According to DD-RSH-CAM, a substitutional nickel impurity at the scandium site (NiSc) in cubic Sc$_2$O$_3$ (Ia$\bar{3}$) (on the 8a site with 6 O neighbours at a mean 2.12 Å) (remark: this charge state isn't settled) has a nearest-neighbour Ni–O distance, charge state +3 of 1.90 Å and an off-center distance of the Ni dopant, charge state +3 of 0.34 Å.

According to DFT-HSE06, a substitutional nickel impurity at the silicon site (NiSi) in hafnon (HfSiO$_4$) has a nearest-neighbour Ni–O distance, charge state +1 of 1.68 Å, an off-center distance of the Ni dopant, charge state +1 of 0.00 Å, a nearest-neighbour Ni–O distance, charge state 0 of 1.72 Å, an off-center distance of the Ni dopant, charge state 0 of 0.00 Å, a nearest-neighbour Ni–O distance, charge state -1 of 1.78 Å and an off-center distance of the Ni dopant, charge state -1 of 0.00 Å.